With RPBE//rev-vdW-DF2, we obtain for Ru(CH2CHCHCH2)* → Ru* + CH2CHCHCH2* on the Ru(10-11) surface (remark: this method puts whole depositions too far uphill) a ΔE_r (each adsorbed species calculated separately) of 0.08 eV.
Calculations on the reaction MoOF4 → MoF4* + O* on bare Mo(110) surface (1.12 nm² cell) with RPBE//r2SCAN+rVV10 (remark: not checked against measurements; a structure isn't fully relaxed) yield an E(adsorbed products) − E(separated reactants) of -2.66 eV.
With rev-vdW-DF2, we obtain for the reaction hfac* + CH3OH* → Hhfac* + CH3O* on Ir(111) (Hhfac: hexafluoroacetylacetone (enol), hfac: hexafluoroacetylacetonate) (remark: not checked against measurements) a ΔE_r (each adsorbed species calculated separately) of 0.13 eV.
With HSE06-D3(BJ)//r2SCAN+rVV10, we obtain for the etch step (*O)3Si(OH) + HF(g) + HF(g) → (*O)2SiF(OH) + *OH + HF(g) (HF breaking the Si-O back bond, with a second HF as the proton's relay) on amorphous SiO2 surface bearing 1.4 free OH groups per square nanometer (at the Si that starts bonded to O at 1.62, O at 1.64, O at 1.64 and O at 1.66 Å, whose 1.66 Å bond breaks, 1.45 nm² cell) (remark: not checked against measurements; one patch of a glass that a learned potential made; one site of one small amorphous model; other bonds change too; the surface is metastable, as it has a lower form) a reaction energy ΔE_r (free reactants → free products) of -2.13 eV, an adsorbed product complex energy with respect to the isolated reactants of -2.68 eV and a desorption energy E_des of the volatile product of 0.54 eV.
Calculations on the reaction RhO(EtCp)* → Rh(EtCp)* + O* on Rh(111) with r2SCAN+rVV10//rev-vdW-DF2 (remark: this method puts whole depositions too far uphill; the slab's lower magnetic state isn't used) yield a ΔE_r (each adsorbed species calculated separately) of -0.28 eV.
With rev-vdW-DF2, we obtain for *CNH → *CN + *H on NiSi2(111) (Si-terminated) (remark: not checked against measurements) a ΔE_r (each adsorbed species calculated separately) of -0.31 eV.
Calculations on the reaction O-H* + Ru(tmm)(CO)3 → O-Ru(CO)3(tmm·H)* (Ru(tmm)(CO)3 = tricarbonyl(trimethylenemethane)ruthenium) on TiN(111) + 1 ML O (next-layer N sites) + 1/3 ML H (on O) (0.93 nm² cell) with optB88-vdW//r2SCAN+rVV10 (remark: not checked against measurements) yield an E(adsorbed products) − E(separated reactants) of -0.82 eV.
With HSE06-D3(BJ)//r2SCAN+rVV10, we obtain for the reaction N-H* + HfBr4 → N-HfBr3* + HBr (first ligand exchange) on β-Si3N4(0001) with 6.0 NH2 and 6.0 NH per nm² (1.50 nm² cell) (remark: not checked against measurements) a net reaction energy including product desorption, from separated reactants to separated products of -0.33 eV, an energy of the separated products relative to the separated reactants, at the best site found of -1.19 eV, a product-complex energy relative to the separated reactants (products adsorbed, not yet desorbed) of -1.13 eV and an energy of desorption of the gaseous product of 0.79 eV.
With optB88-vdW//rev-vdW-DF2, we obtain for the surface reaction NH2(ads) + O(ads) → NH(ads) + OH(ads) on W(110) (remark: not checked against measurements) a ΔE_r (each adsorbed species calculated separately) of 0.34 eV.
With r2SCAN+rVV10, we obtain for the reaction Al-O + H2O → Al-OH + H-O of one molecule with one Al-O bond in amorphous Zr2Al2O7 (at one 1.81 Å bond picked for a low transition state, with the attacked Al bonded to 5 O, and the leaving O to 1 Al and 2 Zr at angles of 101° and 125° to the bond) (remark: this method missed its lab check on reaction energies; a learned potential made the glass; other bonds change too; the search is unsure in glasses with a metal; the attacked bond doesn't fully break) an overall reaction energy from the free gas molecule and guest-free glass to the product (negative if downhill) of -0.19 eV.
With r2SCAN+rVV10//rev-vdW-DF2, we obtain for the reaction TiCpCl3* + H* → TiCpCl2* + HCl* on Si-terminated C49-TiSi2(021) (axes a < c < b) (remark: this method puts whole depositions too far uphill; the surface itself rearranges) a ΔE_r (each adsorbed species calculated separately) of 0.02 eV.